Formula; Symmetry; Case; Method; Result
ZnMg3O4; Pmn2_1, orthorhombic; -; BSE on r2SCAN; "O K-edge XLD 0.70 Mb; energy of the first O K-edge peak below the conduction band minimum (BSE) -2.0 eV"
LiYPdGe2; I-4m2; (103) surface; r2SCAN meta-GGA; γ_surf 1.2 J/m2